{"compound": "hexagonal lanthanum oxide", "space_group": "No. 164", "system": "Ti_La, charge 0, spin 1/2, about Cs symmetry, nucleus: O with 1 Ti at 1.91 Å and 3 La at 2.50 to 2.58 Å, 1.91 Å from the atom with the most spin, mean of 2 alike", "method": "hybrid DFT (HSE06)", "smallest-magnitude principal value of the ¹⁷O hyperfine tensor [MHz]": 2.00, "oxygen-17 hyperfine interaction tensor eigenvalue with the middle absolute value [MHz]": 4.28, "principal component of A(¹⁷O) with the largest absolute value [MHz]": 5.67, "core correction A1c to the ¹⁷O Fermi-contact hyperfine coupling [MHz]": -1.86}